Computed values

GGA-PBE run on WTiO4 (space group Cmmm), +1.2% uniaxial strain along [001] finished: volume = 11.1 Å³ per atom
GGA-PBE run on TaV2CN2 (space group Amm2, orthorhombic), lattice parameters set to TaW2CN2 values finished: density of states within about 0.2 eV of the Fermi level = 0.697 states/eV per atom